Computed values

| Formula | Symmetry | Case | Theory | Remark | Result |
|---|---|---|---|---|---|
| reaction 7/4 ZrI4(g) + 1/2 Si2Cl6(g) + 7/2 H2(g) → ZrSi(s) + 3/4 ZrCl4(g) + 7 HI(g) | - | - | RPBE//rev-vdW-DF2 | this method missed its lab check, putting depositions too far uphill | reaction energy (electronic) 4.91 eV; free energy of reaction, ΔGr, at 200 °C and a partial pressure of 1 bar for each gas 3.30 eV; free energy of reaction, ΔGr, at 300 °C and a partial pressure of 1 bar for each gas 3.01 eV; free energy of reaction, ΔGr, at 400 °C and a partial pressure of 1 bar for each gas 2.73 eV |
| WO3 glass | - | reaction W-O + H2O → W-OH + H-O of one molecule with one W-O bond, site selected as typical, W–O distance 1.83 Å, first shell of 6 O for the attacked W and 2 W for the leaving O, W–O–W = 112° | r²SCAN+rVV10 | barely checked against measurements; a learned potential made the glass; its cells are open ones, with large voids; probably about 0.2 eV too low, to judge by coupled cluster on molecules; the search is unsure in glasses with a metal; the attacked bond doesn't fully break | ETS (vs. free gas + empty glass) 0.40 eV |
| non-crystalline In-Zn oxide of metal composition In:Zn = 5:1 | - | In atom (bonded to 6 O; 3.20 Å from the defect) at an O vacancy (charge +2; the missing O was bonded to 3 In; nearest metals In at 2.3 Å, In at 2.4 Å, In at 2.4 Å, In at 3.2 Å and In at 3.5 Å) | r²SCAN | not checked against measurements; a learned potential made the glass; without the cell's charged background, about 0.2 eV higher per unit of positive charge; with the core hole its sign may differ | ΔEB(In 1s, initial state) with respect to the pristine-film In average 0.37 eV; initial-state In 1s core-level shift (CLS) from the same atom's binding energy in the pristine structure 0.06 eV |
| pentatitanium trisilicide | #193 | vacancy-mediated Zr diffusion, on the Ti sublattice, in a pair with one Ti vacancy | r²SCAN | a structure wasn't relaxed in its final electronic state | Zr magnetic moment in the lowest-energy configuration 0 Bohr magnetons; relaxation volume in the lowest-energy state -0.1 Å3; shortest Zr-Si distance in the lowest-energy state 2.64 angstrom; shortest Zr-Ti distance in the lowest-energy state 3.16 angstrom |
| bare TiN (100) substrate | - | C atom (in CH3; bonded to 3 H, and to Ti of the surface) of the adsorbed product of the step AlMe2(OiPr) → AlMe(OiPr)* + Me*, areal coverage of 0.86 per square nanometer | PBEsol ΔSCF on r²SCAN+rVV10 geometries | not checked against measurements; the program warned about the relaxation's electronic state; the product may have lower forms; the hole is probably overscreened in this small cell | C 1s CLS (reference: C bonded to 3 H and Al in gas-phase Al(CH3)2(OiPr), work function φ of the adsorbate-free surface added) -3.59 eV |
| interstitial F at the Σ9 (221)[1-10] symmetric tilt grain boundary in fluorite CoSi2 | - | solute coverage of 0.79 nm⁻² | GGA-PBEsol | not checked against measurements | segregation energy from the same sort of site in bulk CoSi2 (negative if bound) at the most stable site -0.57 eV |
| reaction MoCp(CO)2(NO)* + O* → Mo(CO)2(NO)* + cyclo[CH(O)CHCHCHCH]* on Mo(110) precovered with 4.6 O per nm² | - | lateral cell area: 1.75 nm² | harmonic transition-state theory on rev-vdW-DF2 | this method missed its lab check on clean surfaces' barriers; only an estimate, as no saddle converged; may be too fast, as any rise to the separated fragments isn't counted; further bonds break past the saddle | common logarithm of the rate constant of the forward reaction in s⁻¹ per site, at 200 °C and unit coverages -34.1; common logarithm of the rate constant of the forward reaction in s⁻¹ per site, at 300 °C and unit coverages -25.7; common logarithm of the rate constant of the forward reaction in s⁻¹ per site, at 400 °C and unit coverages -19.7 |
| bare α-quartz SiO2(0001), closed by siloxane bridges | - | etch step (*O)2SiF2 + H2O(g) → (*O)SiF2(OH) + *OH (H2O breaking the Si-O back bond; once the site has reacted with 2 HF), A = 1.44 nm² per surface cell | ωB97M-V//r²SCAN+rVV10 with a CCSD(T) cluster correction | r2SCAN+rVV10 missed its lab check on barriers | intrinsic barrier from the adsorbed state 1.19 eV; ETS − E_separated reactants 0.88 eV; activation energy of the reverse reaction 1.07 eV |